Calculated properties

When Ruddlesden-Popper Sr2HfO4 is calculated with GGA-PBEsol, the ΔH_f is -3.26 eV atom⁻¹.